DFT results

When MoO2Sn(0 0 1) surface (C2/m) (top layer Sn, then O) is calculated with r²SCAN+rVV10, the WF is 3.8 eV.
When Al4NiY(1 0 0) surface (Cmcm) (top layer Al4NiY, then Al4NiY) is calculated with r²SCAN, the WF is 4.2 eV.
When MgSi2Yb2(2 0 1) surface (P4/mbm) (top layer Si, then Yb) is calculated with r²SCAN, the WF is 3.6 eV.
When the (111) surface of Ba3Sn5 (Cmcm) (ending in Ba over Ba and Sn) is calculated with r²SCAN, the WF is 2.4 eV.
We ran r²SCAN on B4Ca2Rh5(1 1 1) surface (Fmmm) (top layer Rh, then Ca) and found that its WF is 3.6 eV.
We ran r²SCAN on AlBiS2(2 0 -1) surface (C2/c) (top layer half a layer of Bi, then S) and found that its WF is 4.6 eV.
When Bi6O18RuTi3(1 0 -1) surface (P1) (top layer O, then Bi) is calculated with r²SCAN, the WF is 5.6 eV.
We ran r²SCAN on Pd2PuSi2(0 0 1) surface (I4/mmm) (top layer Si, then 2 Pd) and found that its WF is 4.6 eV.
We ran r²SCAN on the (001) surface of CeIr2Si2 (I4/mmm) (ending in Si over 2 Ir) and found that its WF is 4.7 eV.
We ran r²SCAN on C40 Si2Ta(10-11) surface (top layer 2 Si, then Si) and found that its WF is 5.0 eV. In experiments on Si2Ta (P6222), the work function is 4.71 eV (298 K).
When Au2O4Sr(1 2 1) surface (I4_1/a) (top layer Au, then O) is calculated with r²SCAN, the WF is 5.7 eV.
We ran r²SCAN on the (111) surface of YRuGa3 (Pm-3m) (ending in 3 Ga over Ga) and found that its WF is 4.4 eV.
When BNb5Si3(0001) surface (P6_3/mcm) (top layer Nb3Si3, then Nb2B) is calculated with r²SCAN, the WF is 4.2 eV.
We ran r²SCAN on gamma2-Al8Mn5(11-20) surface (R3m) (top layer 2 Al, then Mn2Al2) and found that its WF is 4.3 eV.
When the (10-11) surface of δ-MoN (P63mc) (ending in 2 N over 4 Mo) is calculated with r²SCAN, the WF is 3.8 eV. In the lab, MoN (phase not stated) shows a work function of 5.33 eV (capacitor top electrode material).
When IrSnTm(10-10) surface (P-62m) (top layer Tm, then Ir) is calculated with r²SCAN, the WF is 3.7 eV.
When Mo2N7Sr5(0 0 1) surface (P-1) (top layer Mo, then N) is calculated with r²SCAN, the WF is 3.2 eV.
We ran r²SCAN on half-Heusler RhSbTi(1 1 1) surface (F-43m) (top layer Ti, then Rh) and found that its WF is 3.6 eV.
We ran r²SCAN on Hf2In3Mg(0 0 1) surface (Cmmm) (top layer MgIn2, then Hf2In) and found that its WF is 4.0 eV.
We ran r²SCAN on CoCrPt2(0 0 1) surface (P4/mmm) (top layer 2 Pt, then CrCo) and found that its WF is 5.1 eV.
We ran r²SCAN on Mn2Se4Zn(1 1 0) surface (Fd-3m) (top layer Se, then Mn) and found that its WF is 5.4 eV.
When the (001) surface of TbAl4 (Imma) (ending in 2 Al over TbAl) is calculated with r²SCAN, the WF is 4.1 eV.
When B2Mo2Ni(0 0 1) surface (Immm) (top layer Mo, then Mo) is calculated with r²SCAN, the WF is 4.6 eV.
When the (10-11) surface of Zr5AlSn3 (P63/mcm) (ending in Zr over Al) is calculated with r²SCAN, the WF is 3.7 eV.
We ran r²SCAN on Ag2Ca3Sr2(2 0 -1) surface (C2/m) (top layer Sr, then Sr) and found that its WF is 2.6 eV.
When the (100) surface of Ba5Ag2 (C2/c) (ending in half a plane of Ba over Ba and Ag) is calculated with r²SCAN, the WF is 2.4 eV.
When η-carbide CFe6W6(1 1 1) surface (top layer C, then 3 Fe) is calculated with r²SCAN, the WF is 4.3 eV.
When Ba2Se4V(0 1 0) surface (P2_1/m) (top layer Se, then Ba2VSe2) is calculated with r²SCAN+rVV10, the WF is 4.3 eV.
We ran r²SCAN on InLa2(0001) surface (P-6m2) (top layer LaIn, then La) and found that its WF is 3.4 eV.
We ran r²SCAN on CPV3(1 3 0) surface (Cmcm) (top layer P, then V) and found that its WF is 4.3 eV.
We ran r²SCAN on ThZn4(0 0 1) surface (I4/mmm) (top layer half a layer of Zn, then Th) and found that its WF is 3.9 eV.
We ran r²SCAN on the (0001) surface of NdAgPb (P63mc) (ending in half a plane of Nd over Ag) and found that its WF is 2.3 eV.